[PBE+D3(BJ)] Si5C in Imm2, neutral Si vacancy (next to 1 C), 30-atom cell: density of states N(E) averaged over approximately E_F ± 0.4 eV = 0.174 states/eV per atom
[GGA-PBEsol] PdPtTe2 in Pmmm: density of states N(E) averaged over approximately E_F ± 0.4 eV = 0.229 states/eV per atom
[RPBE] Nb3CP2 in R32, neutral O interstitial, 24-atom cell: density of states N(E) averaged over approximately E_F ± 0.4 eV = 0.468 states/eV per atom
[GGA-PBEsol] WGe2 in I4/mmm, neutral Ge vacancy, 48-atom cell: density of states N(E) averaged over approximately E_F ± 0.4 eV = 0.305 states/eV per atom
[GGA-PBEsol] ZrTi2VSi4 in Pmmm: density of states N(E) averaged over approximately E_F ± 0.4 eV = 0.612 states/eV per atom
[GGA-PBEsol] MgSc2Ga2 in P4/mbm, Al_Mg, 1 of 6 replaced: density of states N(E) averaged over approximately E_F ± 0.4 eV = 0.657 states/eV per atom
[r²SCAN] Ba2YCu3O8 in P4/mmm, Cs substituting for Ba, 1 in 4: density of states N(E) averaged over approximately E_F ± 0.4 eV = 0.541 states/eV per atom
[GGA-PBEsol] Zr3O in R-3c: density of states N(E) averaged over approximately E_F ± 0.4 eV = 0.615 states/eV per atom
[WC] NiCu in P4/nmm: density of states N(E) averaged over approximately E_F ± 0.4 eV = 0.944 states/eV per atom, spin polarization near E_F = -42.63 %, highest spin magnetic moment among all atomic sites = 0.412 Bohr magnetons
[GGA-PBE] TaNb3N4 in P-6m2, Mo substituting for Ta, 1 in 4: density of states N(E) averaged over approximately E_F ± 0.4 eV = 0.102 states/eV per atom
[GGA-PBEsol] Fe3Sn in P6_3/mmc, neutral Fe_Sn, 24-atom simulation cell: density of states N(E) averaged over approximately E_F ± 0.4 eV = 0.908 states/eV per atom, spin polarization near E_F = -32.18 %, total magnetic moment per cell = 42.44 Bohr magnetons, highest spin magnetic moment among all atomic sites = 2.734 Bohr magnetons
[optB88-vdW] NbWS4 in P-6m2, Sc substituting for Nb, 25% Sc (remark: doubtful: the average over energy may be far from the value at the Fermi level itself, and can even change the other way): density of states N(E) averaged over approximately E_F ± 0.4 eV = 0.281 states/eV per atom
[GGA-PBEsol] 2H-TaS2 in P63/mmc, neutral N interstitial, 24-atom cell: density of states N(E) averaged over approximately E_F ± 0.4 eV = 0.426 states/eV per atom
[DFT-LDA] NbWSe2Te2 in P3m1, neutral V_W, 24-atom simulation cell: density of states N(E) averaged over approximately E_F ± 0.4 eV = 0.684 states/eV per atom
[GGA-PBE] LiCu2P2 in I4/mmm, neutral Cu_Li, 25-atom simulation cell: density of states N(E) averaged over approximately E_F ± 0.4 eV = 0.198 states/eV per atom
[GGA-PBEsol] WMoAl10 in P312: density of states N(E) averaged over approximately E_F ± 0.4 eV = 0.199 states/eV per atom
[RPBE] Hf3S2Se2Te2, neutral V_Te in a sheet, 27-atom simulation cell: density of states N(E) averaged over approximately E_F ± 0.4 eV = 0.307 states/eV per atom
[GGA-PBE] ZrCuSiAs in P4/nmm: density of states N(E) averaged over approximately E_F ± 0.4 eV = 0.197 states/eV per atom
[optB88-vdW] TaNb3S4Se4 in P3m1 (remark: doubtful): density of states N(E) averaged over approximately E_F ± 0.4 eV = 0.688 states/eV per atom
[PBE+D3(BJ)] TaNbSSe3 in P3m1, Te_Se (site 2 of 6), 1 of 18 replaced (remark: doubtful): density of states N(E) averaged over approximately E_F ± 0.4 eV = 0.680 states/eV per atom
[GGA-PBE] Ba2NbRuO6 in Fm-3m, La_Ba, 1 of 8 replaced (remark: doubtful): density of states N(E) averaged over approximately E_F ± 0.4 eV = 0.276 states/eV per atom, spin polarization near E_F = -55.98 %
[r²SCAN] orthorhombic PdGe (010) surface, d_slab = 7.1 Å: density of states N(E) averaged over approximately E_F ± 0.4 eV = 0.412 states/eV per atom
[GGA-PBEsol] Si4GeC3 in P-43m, neutral V_Ge, 32-atom simulation cell (remark: doubtful): density of states N(E) averaged over approximately E_F ± 0.4 eV = 0.161 states/eV per atom
[GGA-PBE] ZrWCB in R3m, neutral W_i, 28-atom simulation cell: density of states N(E) averaged over approximately E_F ± 0.4 eV = 0.337 states/eV per atom